Simulation summary

According to DFT (r2SCAN), the Mg_Ti–Nb_Ti pair in antiferrodistortive SrTiO3 (q = -1) (remark: such values missed their lab check, which had only other elements) has a Ti 2p ΔBE (initial state, defective minus perfect crystal, 2-atom average at 4.3 Å from the defect center) of -0.29 eV, a Sr 3d ΔBE (initial state, defective minus perfect crystal, 3-atom average at 4.7 Å from the defect center) of 0.03 eV and an initial-state ΔBE(Ti 2p) vs. defect-free crystal (single atom at r = 5.8 Å from defect center) of -0.27 eV.